Simulation summary

## Al2 C3 Ti4 W1 (R3m)
DFT-HSE06 results
density of states N(E) averaged over approximately E$_{F}$ ± 0.4 eV: 0.248 states/eV per atom

## TaNbCN (P3m1)
TPSS results
density of states N(E) averaged over approximately E$_{F}$ ± 0.4 eV: 0.509 states/eV per atom

## Cl1 Gd1 O3 Se1 (Pnma), (010) surface, 3.5 Å slab
PBEsol+SOC results
magnetic moment per atom: 1.16 μB/atom

## Hf1 S2 Sn1 Te2 (P2/m), two-dimensional crystal, thickness of 2 layers
r2SCAN+D3(BJ) results
cleaving energy: 0.31 J m⁻²

## Al1 Cu3 Pt1 (R3m), neutral antisite platinum on the aluminum sublattice, 35-atom host supercell
WC results
density of states N(E) averaged over approximately E$_{F}$ ± 0.4 eV: 0.361 states/eV per atom

## As4 Ga5 Sb1 (I$\bar{4}$)
DFT-HSE06 results
calculated direct gap E$_{g}$,dir: 1.176 eV

## Al1 Ga3 Ni8 Sc2 Ti2 (Cm)
DFT-r2SCAN results
density of states N(E) averaged over approximately E$_{F}$ ± 0.4 eV: 0.659 states/eV per atom
ΔH$_{mix}$ relative to ScTiNi$_{4}$Al$_{2}$ (P$\bar{6}$m2) and ScTiNi$_{4}$Ga$_{2}$ (P$\bar{6}$m2): -0.413 meV/atom

## Ni3 O6 Pt1 (R3)
DFT-r2SCAN results
a-axis length: 4.991 Å
c-axis lattice parameter: 13.49 Å

## I2 Se2 Zr1, hafnium dopant on a zirconium site in a sheet, Hf doping level: 25%
DFT-PBEsol results
VBM depth below vacuum: 5.76 eV

## La2SiO5 (P21/c), Sr substituting for La (7-fold site), 1 in 8
DFT-HSE06 results
calculated largest gap near E$_{F}$: 4.401 eV
calculated energy of the lowest unoccupied state relative to the highest occupied state: 1.720 eV
net magnetic moment of the simulation cell (spin only): 1 Bohr magnetons
maximum site-projected spin moment: 0.823 Bohr magnetons
experiment: La2SiO5 (P21/c): optical gap 4.94 eV (undoped, indirect-allowed Tauc plot, diffuse reflectance)

## In2AlN3 (Cm), Si substituting for Al (site 1 of 2), 16.7% Si
DFT-PBEsol results
calculated largest gap near E$_{F}$: 0.488 eV
calculated energy of the lowest unoccupied state relative to the highest occupied state: 0.000 eV

## CaTa2O6 (C2/m)
DFT-r2SCAN results
formation energy: -3.24 eV/atom